First-principles data

crystal; system; theory; remark; shortest relaxed H–W distance from the added H [Å]; shortest relaxed H–O distance from the added H [Å]
shorted metal-ferroelectric-metal structure of Pca2_1 Hf₀.₅Zr₀.₅O₂(001) with W(110) as top and bottom electrodes; 8 cation planes thick, ordered alloy, bcc W strained to fit the film, abrupt single-domain model, polarization counted from cubic fluorite, polarized from bottom to top, with one added H atom in the bottom electrode, one per 79 Å², neutral cell; r2SCAN+rVV10; not checked against measurements; 1.84; 2.38